We ran r²SCAN on Sc,Mo-codoped polar orthorhombic HfO2 (Pca2₁) with 12.5% Sc and 6.25% Mo on the cation sites (zero external stress, single Hf26Sc4Mo2O64 SQS cell, concerted ferroelectric switching by O migration across the cation layers via Pbcm) (remark: not checked against measurements) and found that its switching barrier is 187.0 meV per formula unit, its energy of the reversed state relative to the start, with the dopants left in place is 0.3 meV per formula unit and its spontaneous polarization (half the charge switched along c) is 73.6 μC/cm².

We ran GGA-PBEsol on polar orthorhombic (Pca21) ZrO2 with V on 12.5% of the cation sites and N on 6.25% of the anion sites (stress-free, one quasi-random Zr28V4O60N4 cell, uniform polarization reversal through the tetragonal structure) (remark: not checked against measurements; the polar phase is strongly distorted; a more distorted form of the stress-free polar phase is lower) and found that its switching barrier is 55.7 meV per formula unit, its energy of the reversed state relative to the start, with the dopants left in place is 32.7 meV per formula unit and its spontaneous polarization (half the charge switched along c) is 38.6 μC/cm².

We ran r²SCAN on vacancy-compensated Ga-doped Pca2₁ ZrO2, Ga on 6.25% of cation sites and vacancies on 1.56% of O sites ((001) film under -1% biaxial strain, one quasirandom Zr30Ga2O63 supercell, lowest of the unconstrained polarization-reversal paths found, 32 f.u. reversed) (remark: not checked against measurements) and found that its switching barrier is 24.1 meV per formula unit.

We ran HSE06 on r2SCAN+rVV10 geometries on wurtzite ZnO with Li on 4.17% of the cation sites and Y on 4.17% of the cation sites (stress-free, one quasi-random Zn44Li2Y2O48 cell, uniform polarization reversal through the layered hexagonal structure) (remark: not checked against measurements) and found that its switching barrier is 106.5 meV per formula unit.

When vacancy-compensated Mg-doped Pca2₁ HfO2, Mg on 6.25% of cation sites and vacancies on 3.12% of O sites ((001) thin film, in-plane biaxial strain -2%, one Hf30Mg2O62 quasirandom supercell, homogeneous ferroelectric switching along the polar/spacer layer-exchange path) is calculated with DFT-LDA (remark: not checked against measurements), the switching barrier is 57.5 meV per formula unit, the energy of the reversed state relative to the start, with the dopants left in place is 50.2 meV per formula unit and the spontaneous polarization (half the charge switched along c) is 48.5 μC/cm².

When Pca2₁ ZrO2 with 12.5% Al on cation sites and compensating vacancies on 3.12% of O sites, dopants filling adjacent cation planes perpendicular to the b axis in turn (stress-free conditions, Zr28Al4O62 computational cell, 32 formula units reversing polarization by the lowest-barrier unconstrained path located) is calculated with r²SCAN (remark: not checked against measurements; the polar phase is strongly distorted), the switching barrier is 86.0 meV per formula unit.

We ran HSE06 on r2SCAN+rVV10 geometries on As-doped wurtzite Al0.67Sc0.33N (8.33% anion substitution) (stress-free, one Al32Sc16N44As4 SQS, homogeneous ferroelectric reversal along the path through the layered-hexagonal nonpolar reference) (remark: not checked against measurements) and found that its switching barrier is 209.8 meV per formula unit.

We ran HSE06 on r2SCAN+rVV10 geometries on Y,Ta-codoped polar orthorhombic HfO2 (Pca2₁) with 6.25% Y and 6.25% Ta on the cation sites ((001) film under +2% biaxial strain, one quasirandom Hf28Y2Ta2O64 supercell, lowest of the unconstrained polarization-reversal paths found, 32 f.u. reversed) (remark: not checked against measurements; the path passes a structure below both polar states; its saddle is one of uniform reversal) and found that its switching barrier is 3.6 meV per formula unit.

We ran HSE06 on r2SCAN+rVV10 geometries on AlN (wurtzite), Be content 8.33% and Ge content 8.33% of cation sites (cell relaxed to zero stress, single Al40Be4Ge4N48 SQS, lowest-energy polarization inversion path found with no imposed uniformity, 48 f.u.) (remark: not checked against measurements) and found that its switching barrier is 81.7 meV per formula unit.

We ran r²SCAN on polar orthorhombic (Pca21) ZrO2 with Se on 1.56% of the anion sites (stress-free, Zr32O63Se cell, uniform polarization reversal through the tetragonal structure) (remark: not checked against measurements; the tetragonal structure is distorted) and found that its switching barrier is 53.5 meV per formula unit, its energy of the reversed state relative to the start, with the dopants left in place is 0.0 meV per formula unit and its spontaneous polarization (half the charge switched along c) is 53.9 μC/cm².

We ran r²SCAN on wurtzite AlN with Ca on 8.33% of the cation sites and Hf on 8.33% of the cation sites ((0001) film at 0% biaxial strain, one quasi-random Al40Ca4Hf4N48 cell, lowest unconstrained path found for polarization reversal in 48 formula units) (remark: not checked against measurements) and found that its switching barrier is 70.9 meV per formula unit.

We ran HSE06 on r2SCAN+rVV10 geometries on AlN (wurtzite), In content 12.5% and La content 12.5% of cation sites (stress-free, one Al36In6La6N48 SQS, homogeneous ferroelectric reversal along the path through the layered-hexagonal nonpolar reference) (remark: not checked against measurements) and found that its switching barrier is 303.0 meV per formula unit.

When polar orthorhombic (Pca21) HfO2 with Gd on 6.25% of the cation sites and compensating vacancies on 1.56% of the O sites ((001) film at -1% biaxial strain, one quasi-random Hf30Gd2O63 cell, uniform polarization reversal with the polar and spacer layers swapping roles) is calculated with GGA-PBEsol (remark: not checked against measurements), the switching barrier is 63.9 meV per formula unit, the energy of the reversed state relative to the start, with the dopants left in place is 22.0 meV per formula unit and the spontaneous polarization (half the charge switched along c) is 51.9 μC/cm².

We ran GGA-PBEsol on Ba,W-codoped polar orthorhombic HfO2 (Pca2₁) with 3.12% Ba and 3.12% W on the cation sites (σ = 0, one Hf30BaWO64 SQS supercell, coherent polarization reversal with polar/spacer layer exchange) (remark: not checked against measurements) and found that its switching barrier is 60.8 meV per formula unit, its energy of the reversed state relative to the start, with the dopants left in place is 0.9 meV per formula unit and its spontaneous polarization (half the charge switched along c) is 53.0 μC/cm².

When wurtzite ZnO with Y on 12.5% of the cation sites and compensating vacancies on 6.25% of the cation sites (stress-free, one quasi-random Zn39Y6O48 cell, uniform polarization reversal through the layered hexagonal structure) is calculated with HSE06 on r2SCAN+rVV10 geometries (remark: not checked against measurements; includes an atom's hop to another site), the switching barrier is 133.2 meV per formula unit.

We ran r²SCAN on Zn,W-codoped polar orthorhombic ZrO2 (Pca2₁) with 3.12% Zn and 3.12% W on the cation sites (zero external stress, single Zr30ZnWO64 SQS cell, concerted ferroelectric switching by O migration across the cation layers via Pbcm) (remark: not checked against measurements) and found that its switching barrier is 139.2 meV per formula unit, its energy of the reversed state relative to the start, with the dopants left in place is -1.1 meV per formula unit and its spontaneous polarization (half the charge switched along c) is 70.1 μC/cm².